Computed values

When Ge on Al's site next to Mg on Al's site in alpha-Al2O3 in R-3c (charge +1, spin 1/2, about C1 symmetry, nucleus: O with 4 Al at 1.87 to 2.03 Å, 2.56 Å from the atom with the most spin) is calculated with PBEsol on HSE06 geometries (remark: HSE06, which gave the structure, may spread the hole too far; the sign means little, as η is near 1), the quadrupolar coupling constant χ of oxygen-17 is -0.97 MHz.
When a Ga substitutional on Si next to an As substitutional on Si in alpha-quartz silicon(IV) oxide (charge -1, spin 1/2, about C1 symmetry, nucleus: O with 1 Si at 1.62 Å and 1 As at 1.88 Å, 1.88 Å from the atom with the most spin) is calculated with r2SCAN on HSE06 geometries (remark: this charge is never the stable one; the sign means little, as η is near 1), the quadrupolar coupling constant χ of oxygen-17 is 5.04 MHz.
We ran r2SCAN on HSE06 geometries on Si on Hf's site next to interstitial O in HfZrO4 in Pc (polar orthorhombic phase, Hf and Zr in alternate (001) planes, charge -1, spin 1/2, about C1 symmetry, nucleus: O with 1 Si at 1.76 Å, 1 Hf at 2.18 Å and 1 Zr at 2.37 Å, 2.49 Å from the atom with the most spin) (remark: this charge is never the stable one) and found that its quadrupolar coupling constant χ of oxygen-17 is -3.93 MHz and its net unpaired spin inside the atomic Voronoi polyhedron is 0.043 electrons.
We ran r2SCAN on HSE06 geometries on a Sn substitutional on Hf next to a S substitutional on O in baddeleyite-type hafnium(IV) oxide (charge +1, spin 1/2, on the O site with 3 Hf at a mean 2.08 Å, about C1 symmetry, nucleus: O with 2 Hf at 2.08 to 2.09 Å, 1 Sn at 2.22 Å and 1 S at 2.37 Å, 2.37 Å from the atom with the most spin) (remark: this charge is never the stable one) and found that its quadrupolar coupling constant χ of oxygen-17 is -4.20 MHz and its net unpaired spin inside the atomic Voronoi polyhedron is 0.333 electrons.
We ran r2SCAN on HSE06 geometries on a Ge substitutional on Zr next to a C substitutional on O in monoclinic zirconium(IV) oxide in P2₁/c, No. 14 (charge +1, spin 1/2, on the O site with 4 Zr at a mean 2.21 Å, about C1 symmetry, nucleus: O with 3 Zr at 2.01 to 2.16 Å, 3.11 Å from the atom with the most spin) (remark: this charge is never the stable one; the sign means little, as η is near 1) and found that its quadrupolar coupling constant χ of oxygen-17 is 0.30 MHz.
When Al on Ge's site next to Al on Ge's site in rutile GeO2 in P42/mnm (charge -1, spin 1/2, about Cs symmetry, nucleus: O with 2 Ge at 1.86 to 1.87 Å and 1 Al at 1.87 Å, 2.65 Å from the atom with the most spin, mean of 2 alike) is calculated with r2SCAN on HSE06 geometries, the quadrupolar coupling constant χ of oxygen-17 is 5.85 MHz and the net unpaired spin inside the atomic Voronoi polyhedron is 0.038 electrons.
When a Tc substitutional on Ti in rutile (titanium(IV) oxide) (charge +2, spin 1/2, about C2 symmetry, nucleus: O with 3 Ti at 1.90 to 2.04 Å, 3.57 Å from the atom with the most spin, mean of 2 alike) is calculated with r2SCAN on HSE06 geometries (remark: the sign means little, as η is near 1), the quadrupolar coupling constant χ of oxygen-17 is -1.36 MHz.
When a Ni substitutional on Y in cubic yttrium sesquioxide in Ia3̄, No. 206 (charge -2, spin 1/2, on the Y site with 6 O at a mean 2.28 Å, about C1 symmetry, nucleus: O with 1 Ni at 2.01 Å and 3 Y at 2.21 to 2.31 Å, 2.01 Å from the atom with the most spin) is calculated with r2SCAN on HSE06 geometries, the quadrupolar coupling constant χ of oxygen-17 is -2.96 MHz and the net unpaired spin inside the atomic Voronoi polyhedron is 0.012 electrons.
When interstitial H next to a Be substitutional on Ga in β-gallium sesquioxide in C2/m, No. 12 (charge +1, spin 1/2, on the Ga site with 4 O at a mean 1.84 Å, about C1 symmetry, nucleus: O with 3 Ga at 1.87 to 1.99 Å, 2.41 Å from the atom with the most spin) is calculated with r2SCAN on HSE06 geometries, the quadrupolar coupling constant χ of oxygen-17 is 0.94 MHz and the net unpaired spin inside the atomic Voronoi polyhedron is 0.251 electrons.